Computed values

Task: estimate the r2SCAN+U result for BaVSi₂O₇ in I4/m.
Answer: electrons per atom (filled shells, O 2p) 5.1 and band centre from the valence band top (filled shells, O 2p) -4.38 eV

Task: estimate the r²SCAN result for CaLa2Pd2 in P4/mbm.
Answer: absorption of a small sphere in water (400 to 700 nm) 23 μm²/μm³ and absorption of a small sphere in water (700 to 1350 nm) 6.4 μm²/μm³

Task: estimate the r2SCAN+rVV10 result for C6H3ClN2O4 in P21/c.
Answer: mean Bader charge (C) 0.14 e, mean Bader charge (H) 0.15 e, mean Bader charge (O) -0.47 e, mean Bader charge (N) 0.39 e and mean Bader charge (Cl) -0.18 e

Task: estimate the r²SCAN result for SrIr₂Ga₂ in Fddd.
Answer: bulk modulus 99 GPa

Q: What does r²SCAN give for Y₂RhIrGa in Imm2 (remark: metallic, and in good metals electrons carry most of the heat)?
A: The bulk over shear modulus is 3.17, the longitudinal sound speed is 4.40 km/s, the transverse sound speed is 2.07 km/s, the mean sound speed is 2.33 km/s, the Debye temperature is 256 K and the minimum lattice thermal conductivity is 0.64 W/(m K).

Q: What does r²SCAN give for NiAuZn₄ in C2/m?
A: The resistivity times mean free path along worst axis is 9.55 ×10⁻¹⁶ Ω m².

Task: estimate the r²SCAN result for Cs₂Ca₂NpO₆ in C2/m.
Answer: site moments (Np) 1.04 μB

Q: What does r²SCAN give for La2Pt3InAl4 in P-4m2?
A: The plasma frequency is 4.11 eV, the rms Fermi velocity is 4.84 ×10⁵ m/s, the resistivity times mean free path is 15.1 ×10⁻¹⁶ Ω m², the lowest plasma frequency is 2.55 eV, the highest plasma frequency is 4.70 eV and the resistivity times mean free path along best axis is 11.5 ×10⁻¹⁶ Ω m².

Q: What does r2SCAN+rVV10 give for CsBaCuBr₄ in P2₁/m?
A: The quadrupole coupling size (Ba) is 43.7 MHz, the highest NQR line (Ba) is 24.6 MHz, the field gradient Vzz (Cu) is 1.86 ×10²¹ V/m², the field gradient's asymmetry (Cu) is 0.03, the quadrupole coupling size (Cu) is 9.92 MHz and the highest NQR line (Cu) is 4.96 MHz.

Task: estimate the r2SCAN+rVV10 result for C₁₂H₁₂Cl₂N₂O₃ in P1̄.
Answer: electrons per atom (filled shells, N 2p) 3.2, band centre from the valence band top (filled shells, N 2p) -5.71 eV, electrons per atom (filled shells, Cl 3p) 5.1 and band centre from the valence band top (filled shells, Cl 3p) -3.19 eV

Task: estimate the r²SCAN result for Cu₂CoTe₃ in C2/m.
Answer: interband ε2 (0.5 eV) 41, interband ε2 (0.75 eV) 28, interband ε2 (1 eV) 20, interband ε2 (1.25 eV) 21, interband ε2 (1.5 eV) 15 and interband ε2 (2 eV) 14

Task: estimate the r2SCAN+rVV10 result for Cs₂PaCl₂F₄ in C2/m.
Answer: magnetisation 0.051 T

Task: estimate the r2SCAN+rVV10 result for LiSO₃F in C2/m.
Answer: elastic constant (C44) 6.8 GPa, elastic constant (C55) 15.9 GPa, elastic constant (C66) 8.6 GPa, elastic constant (C15) 13.3 GPa, elastic constant (C25) -10.0 GPa and elastic constant (C35) 1.1 GPa

Q: What does r²SCAN give for Ca3Au4Zn4 in Immm?
A: The electrons per atom (filled shells, Au 5d) is 9.8, the band centre from the Fermi level (filled shells, Au 5d) is -4.87 eV, the electrons per atom (filled shells, Zn 3d) is 10 and the band centre from the Fermi level (filled shells, Zn 3d) is -7.54 eV.

Q: What does r2SCAN+U give for Rb₃MnO₃ in P2₁/c?
A: The electron density of states mass is 2.0 m_e, the effective density of conduction states at 300 K is 6.9e+19 per cm³, the distance to the next conduction band of its spin is 0.01 eV, the hole mass is 29 m_e, the hole density of states mass is 19 m_e and the effective density of valence states at 300 K is 2.1e+21 per cm³.

Task: estimate the r2SCAN+U result for Fe₄O₃F₅ in Cmcm.
Answer: energy above hull 38 meV/atom and density 4.50 g/cm³